First-principles data

Cu on the Si site at the (111) twin boundary in MnP-type NiSi, one segregated atom for every 1.14 nm² of boundary by RPBE (remark: not checked against measurements) => E_seg,min (from a substitutional site in bulk NiSi, negative if bound) 0.05 eV
otherwise bare GaN(101̄0), reaction NH3(g) + C2H5* → NH2* + C2H6(g) (exchange with a surface group; the molecule's H atom bonds to the surface group's C atom, and the rest of the molecule stays on the surface) at a surface Ga atom, H on an adjacent N, 1.32 nm² surface cell by ωB97M-V//r2SCAN+rVV10 (remark: not checked against measurements) => adsorption energy before reaction (negative if bound) -1.66 eV, energy of reaction between isolated reactants and isolated products -0.35 eV, product-complex energy relative to the separated reactants (products adsorbed, not yet desorbed) -0.23 eV
reactant complex of the gas-phase protolysis Al(CH3CH(CH3)O)(CH3)2 + N2H4 → Al(CH3CH(CH3)O)(NH2NH)(CH3) + CH4, singlet spin state by PW6B95-D3(BJ)//ωB97X-D3(BJ) (remark: not checked against measurements) => ΔH(298 K) relative to separated reactants -105.7 kJ mol⁻¹
a single Pt adatom at a B step (with a triangular microfacet) of Pd(111) by transition-state theory on PBEsol (remark: the same calculation in r2SCAN+rVV10 missed its lab check on barriers; the adatom is metastable, as it's lower once it enters or rearranges the surface; the program warned about an electronic state; only a scale, as the barrier is under 3 kT) => adatom jump rate per path on the terrace at 400 °C 1.3e+11 s⁻¹
hydroxylated monoclinic HfO₂(1̄11) surface (2.3 terminal OH/nm², 2.3 bridging OH/nm²), surface O atom (bonded to H and Hf, and to Si of the adsorbate; donating an H bond to O; 0.2 Å above the adsorbate-free surface's top heavy atom) beside intact adsorbed SiI4, coverage 0.76 × 10¹⁴ cm⁻² by HSE06 ΔSCF on r2SCAN+rVV10 geometries (remark: its lab check passed, but had no case like this; partly dissociated, with a bond stretched by over 18%; at best metastable, as a reacted form is lower) => BE(O 1s) relative to E_vac of the surface prior to adsorption (single-line experimental calibration) 537.74 eV, ΔBE(O 1s) vs. the substrate peak 2.54 eV
rutile O₂Sn (space group #136), In dopant on a Sn site, charge 0, spin 1/2, about Cs symmetry, nucleus: Sn with 6 O at 2.04 to 2.08 Å, 4.89 Å from the atom with the most spin, mean of 2 alike by r2SCAN on HSE06 geometries => net spin within the atom's Voronoi cell -0.001 electrons
Al(CH₃)₂Cl + PH₃ → Al(CH₃)₂(PH₂) + HCl (gas-phase protonolysis) by transition-state theory with Eckart tunneling on CCSD(T)//ωB97X-D3(BJ) (remark: the same calculation in ωB97M-V missed its lab check on rates) => log10 k_HPL at 100 °C (k in cm³/molecule/s) -29.8, log10 k_HPL at 200 °C (k in cm³/molecule/s) -26.3, log10 k_HPL at 300 °C (k in cm³/molecule/s) -24.0, log10 k_HPL at 400 °C (k in cm³/molecule/s) -22.3
H-terminated Si(100)-(2×1) (one H per dimer atom), band of the umbrella of CH3 bonded to C (one mode per cell) at the reacting site after the step Si-H* + Ru(EtCp)(dmpd) → Si-Ru(EtCp)* + Hdmpd (dmpd = 2,4-dimethylpentadienyl), simulation cell of 1.2 nm² by r2SCAN+rVV10 (remark: the product may have lower forms) => relative contribution of the named vibration to the band 78 %
diffusion of the pair of substitutional P and a vacancy on Si sites along the (131) twin boundary in C54 TiSi2, with a the shortest axis and c the longest by r²SCAN (remark: not checked against measurements) => diffusion barrier along [101̄] 1.84 eV, in-plane diffusion barrier ⊥ [101̄] 1.84 eV, lowest-direction migration energy relative to bulk 1.23 eV, migration barrier in the easiest direction minus the bulk's, plus the segregation energy -0.18 eV
α-quartz SiO2(0001) with 9.7 geminal silanols per nm², reaction O-H* + WF6 → O-WF5* + HF (first ligand exchange), simulation cell of area 1.44 nm² by HSE06-D3(BJ)//r2SCAN+rVV10 with a ωB97M-V cluster correction (remark: r2SCAN+rVV10 missed its lab check on barriers; a lower path may exist) => activation energy from the adsorbed state 0.88 eV, transition-state energy relative to the separated reactants 0.56 eV, Eb,rev from an intermediate state 0.29 eV, overall kinetic barrier (largest E_later − E_earlier over all pairs of states, counting desorption) 0.88 eV
Ir(hfac)(CO)₂* → Ir(CF₃C(O)CC(CF₃)O)(CO)₂* + H* on Ir(211) with 2.2 B atoms nm⁻² preadsorbed, 1.82 nm² cell, hfac: hexafluoroacetylacetonate by optB88-vdW//rev-vdW-DF2 (remark: the same calculation in rev-vdW-DF2 missed its lab check on clean surfaces' barriers; it binds differently on the clean surface) => coverage-induced shift of the transition-state energy from its clean-surface value, both relative to the gas phase 0.38 eV
ferroelectric Pca2_1 Hf₀.₅Zr₀.₅O₂(001) film sandwiched between W(110) electrodes under short-circuit conditions, 8 cation planes thick, ordered alloy, bcc W strained to fit the film, abrupt single-domain model, polarization counted from cubic fluorite, with Mg in place of all the outermost cations and 1 O removed for each outermost cation at its top interface, polarized away from the top interface, at the interface that the polarization points toward by r2SCAN+rVV10 (remark: not checked against measurements; the film became distorted at an interface) => 2D density of O(film)···W(electrode) close contacts 8.8 per nm², shortest distance from a film oxygen atom to an electrode tungsten atom 2.01 Å, average contact length d_avg from oxygen in the film to tungsten in the electrode 2.08 Å, 2D density of Zr(film)···W(electrode) close contacts 15.1 per nm², shortest distance from a film zirconium atom to an electrode tungsten atom 2.85 Å, average contact length d_avg from zirconium in the film to tungsten in the electrode 3.28 Å
alpha-Al₂O₃, N dopant on an O site complexed with a Ge dopant on an Al site, charge +1, spin 1/2, about C1 symmetry, nucleus: Al with 5 O at 1.82 to 2.01 Å and 1 N at 2.10 Å, 2.1 Å from the atom with the most spin by PBEsol on HSE06 geometries => ²⁷Al CQ 3.21 MHz, net spin within the atom's Voronoi cell 0.013 electrons
free-standing (100) slab of polar orthorhombic (Pca21) Hf₀.₅Zr₀.₅O₂ with 6 cation layers, c as polar axis, alternating Hf and Zr planes, 1×2 cell, no passivation, 1 Ba for Hf with 1 O vacancy per cell of 51 Å², dopants in the top cation layer at the face lower in vacuum level before doping by r2SCAN+rVV10 (remark: not checked against measurements; the k-mesh can miss a band edge) => IE on the side of the slab with the higher vacuum level before doping 7.59 eV, E_vac − E_VBM at the face with the lower vacuum level before doping 5.55 eV, EA of the face with the higher vacuum level before doping 4.12 eV, χ, face with the lower vacuum level pre-doping 2.08 eV, calculated energy gap (counting any surface states) 3.47 eV
amorphous In-Ga-Zn oxide (In:Ga:Zn = 3:2:1), O atom (bonded to 2 In, 1 Ga and 1 Zn; 3.89 Å from the defect) at interstitial H (charge -1; as a hydroxyl; nearest metals Ga at 2.3 Å, Ga at 2.5 Å, In at 2.6 Å, In at 3.1 Å and In at 3.2 Å) by r²SCAN (remark: such values missed their lab check; a learned potential made the glass; metals trap two of the electrons, and in HSE06 such forms are almost never as stable as charge +1; includes a lasting rearrangement of the glass) => C_Q(¹⁷O) -3.41 MHz, quadrupolar asymmetry 0.50
zircon-type O₄SiZr, Ir dopant on a Si site by r2SCAN with HSE06 band edges (remark: spin-orbit coupling matters here, and is left out; less sure for a partly filled d or f shell; an unsure finite-size correction; a charge may not be stable; the host's gap may be too narrow) => ε(3-/4-) − Ev 5.12 eV, Ec − ε(3-/4-) 1.33 eV
wurtzite OZn (space group #186), missing Zn atom complexed with a S dopant on an O site, charge +1, spin 1/2, about C1 symmetry, nucleus: O with 3 Zn at 1.94 to 1.96 Å, 2.44 Å from the atom with the most spin by PBEsol on HSE06 geometries => ¹⁷O hyperfine coupling (Axx + Ayy + Azz)/3 -80.3 MHz, ¹⁷O anisotropic hfi parameter (A∥ − a)/2 -37.5 MHz, ¹⁷O NQCC -2.35 MHz, net spin within the atom's Voronoi cell 0.245 electrons
hexagonal La₂O₃, clean (0001) surface, ordered monolayer of the phosphonic acid C10H6F17O3P (R-PO(OH)2 → RPO3H* + H*, R = 1H,1H,2H,2H-perfluorodecyl, H* on a surface anion), areal density 3.74 nm⁻², 2-molecule supercell by rev-vdW-DF2 (remark: this kind of calculation missed its lab check; such tilts were far too large; protons moved, so the layer isn't quite the equation's product; includes a rearrangement of the surface) => average chain tilt angle with respect to the surface normal 10.5 degrees
amorphous In-Ga-Zn oxide (In:Ga:Zn = 2:1:2), mean spectrum of 8 random O atoms, defect-free, quenched sample 7, 1 eV broadening, energy scale calibrated to ZnO's measured peak by r2SCAN with a full core hole (remark: such values missed their lab check; a learned potential made the glass) => photon energy at which the O K-edge absorption cross section first reaches 0.25 Mb 531.87 eV, spectral centroid Ec of the oxygen K-edge absorption in the range 528 to 548 eV 538.51 eV, E_peak (O K-edge XAS, peak 1 of 2) 535.1 eV, energy of the 2nd of 2 peaks in the O K-edge XANES 538.7 eV
the gas-phase silylation Pt(CH3)2(cod) + Si2Cl6 → Pt(SiCl3)(CH3)(cod) + SiCl3CH3, cod: 1,5-cyclooctadiene by PW6B95-D3(BJ)//ωB97X-D3(BJ) (remark: not checked against measurements; part of the path wasn't followed, so the barrier may be higher) => H(TS) − ΣH(isolated starting reactants) at 298 K for step 1 of 2 on the singlet path 103.1 kJ mol⁻¹
H-covered Ru(0001) (θ = 1 ML, fcc sites), surface Ru atom (bonded to 4 H and 9 Ru; 0.1 Å above the adsorbate-free surface's top heavy atom) beside intact adsorbed SO2, coverage 0.99 × 10¹⁴ cm⁻² by r2SCAN ΔSCF on r2SCAN+rVV10 geometries (remark: a bond of the surface opens) => binding energy of the Ru 3d5/2 photoemission line (zero at the Fermi level, calibrated using one measured line) 279.96 eV, ΔBE(Ru 3d5/2) vs. the substrate peak -0.04 eV, Ru 3d5/2 core-level shift excluding final-state screening, relative to the same line of the substrate -0.17 eV, ΔBE_final(Ru 3d5/2) vs. substrate peak 0.13 eV
4H-SiC (P63mc) at a substitutional Al doping level of 3.8×10²⁰/cm³ (0.781% of C lattice sites), periodic neutral impurity centers of 3m symmetry, pseudo-cubic site with a first shell of 4 Si, pristine r2SCAN lattice vectors, non-SOC calculation by r²SCAN (remark: not checked against measurements; another form is close in energy, and other methods may prefer it) => calculated average position of the spin-minority impurity-derived gap band with respect to the valence band top 1.19 eV, calculated onset of the impurity band in the gap (minority spin, VBM set to zero) 0.96 eV, calculated minority-spin in-gap impurity band maximum above the valence band edge 1.49 eV, minority-spin in-gap impurity band filling 67 %, Al contribution to the minority-spin impurity band in the band gap 20 %, contribution of the atoms neighboring Al to the minority-spin in-gap impurity band 31 %
unsupported 6-cation-layer slab model of the rutile (P42/mnm) TiO₂ (110) surface, 2×1 cell, bare, Al–F codoped (1 Al for Ti, 1 F for O) per 38 Å² cell, dopants in the second cation layer by one-shot HSE06 on r2SCAN+rVV10 orbitals and geometries (remark: not checked against measurements) => solution energy (taking up corundum and HF and giving off rutile TiO2 and H2O) -0.510 eV per Al
zincblende InP, P-on-In antisite defect complexed with a C dopant on a P site, charge 0, spin 1/2, about Cs symmetry, nucleus: P with 1 C at 1.79 Å and 2 P at 2.37 to 2.38 Å, part of the defect, 2.6 Å from the atom with the most spin by r2SCAN on HSE06 geometries => net spin within the atom's Voronoi cell 0.167 electrons
bilayer of HfSSe (S-Hf-Se from the bottom) in AbC AbC stacking, anion positions in capital letters, lowest atomic plane first by rev-vdW-DF2 (remark: not checked against measurements; sensitive to the choice of valence shells) => vertical separation between the closest atomic planes of neighboring layers 2.989 Å
Al on Hf's site in a stack of monoclinic HfO2(010) between TiN(001) electrodes with 7.5 more O per nm², 5.8 Å from the electrode's outer plane at interface 1, in the monoclinic HfO2, at a site bonded to 7 O, 9.4×10¹³ per cm² by r²SCAN (remark: one site in one model) => q at EF of the electrode -1 e, defect-to-electrode electron transfer (Bader charge analysis) -0.34, QTAIM atomic charge of Al 2.60 e, shortest bond distance from the Al atom, to a neighboring O 1.830 Å
WO₂Cl₂ + SiH₂I₂ → WO₂ClI + SiH₂ClI (gas-phase ligand exchange) by ωB97X-D3(BJ) => Δ‡S at 298 K and 1 bar (singlet PES, referenced to separated reactants) -181.1 J/(mol K), vibrational zero-point component of Δ‡H on the singlet PES referenced to the separated reactants 2.9 kJ mol⁻¹
orthorhombic Ag₃Sn (space group #59), D0a with b < c < a, tensile loading in the [001] direction, remaining five stress components at zero by PBEsol => true tensile stress at 11.9% strain 5.21 GPa, true tensile stress at 12.5% strain 5.30 GPa, true tensile stress at 13.8% strain 5.31 GPa, true tensile stress at 15% strain 5.37 GPa
gaseous Mo(NCMe), name: (acetonitrile)molybdenum by binary-encounter-Bethe (BEB) theory on G0W0 levels//ωB97X-D3(BJ) (remark: not checked against measurements) => Maxwellian-averaged ionization rate coefficient at an electron temperature of 2 eV 1.5e-15 m³/s, Maxwellian-averaged ionization rate coefficient at an electron temperature of 3 eV 7.7e-15 m³/s, Maxwellian-averaged ionization rate coefficient at an electron temperature of 5 eV 3.4e-14 m³/s, Maxwellian-averaged ionization rate coefficient at an electron temperature of 10 eV 1.3e-13 m³/s
reaction of adsorbed ZrBr₄ with adsorbed AlI₂ to adsorbed AlBrI₂ and adsorbed ZrBr₃ on Al-terminated D0₂₃-ZrAl₃(110) by RPBE//rev-vdW-DF2 (remark: further bonds break past the saddle) => energy barrier measured from the isolated adsorbed reactants 0.85 eV
a Si dangling bond (backed by two Si and one O) near the interface of HfSiO4 on Si(001), 0.7 Å into the Si from interface 1, the upper (001) face of Si against HfSiO4, total charge 0, reaction: Si-H → H in one of that atom's back bonds by r2SCAN + transition-state theory with a kT/h prefactor (remark: one path at one site in one model; the same calculation in HSE06 missed its lab check) => log10(k_forward [s⁻¹]), ZPE included, at 125 °C -11.4, log10(k_forward [s⁻¹]), ZPE included, at 400 °C -1.2
HF₂⁻-mediated Ge–Si bond scission in the SiGe model cluster GeH₂(SiH₃)-SiH₃ in water, with 6 extra water molecules treated explicitly, 1 mol L⁻¹ etchant, direct pathway involving no adduct by ωB97M-V/C-PCM//B3LYP-D4 (remark: this method missed its lab check; the change with temperature is unreliable; ωB97M-V's barriers for Ge and SiGe are far above those from measured etch rates) => decadic logarithm of the Eyring–Polanyi rate per bond in s⁻¹ at 80 °C with etchant at 1 mol dm⁻³ -13.3